SevenNet-0+D3(BJ) (machine-learned potential) predicts that Sc2GaN3 [Immm, #71] has a volume per atom of 10.7 Å^3/atom. WC predicts that Si5C3 [P-43m] has a volume per atom of 12.7 Å^3/atom. DFT (r2SCAN) predicts that BaWO4 [I41/amd] has a volume per atom of 19.3 Å^3/atom. GFN1-xTB (tight binding) gives Ge7C [P-43m, #215] a volume per atom of 21.3 Å^3/atom.